post-perovskite Fe2O3 (space group Cmcm) (-1.6% biaxial strain in the (001) plane) was studied in PBEsol (remark: doubtful), where its strain energy equals 6.310 meV/atom and its average in-plane stress (tensile positive) equals -7.475 GPa. Ni5Fe (space group Cmmm) (+3% uniaxial strain along [001]) was studied in EAM (force field), where its strain energy equals 3.606 meV/atom and its uniaxial tensile stress (negative in compression) equals 3.643 GPa.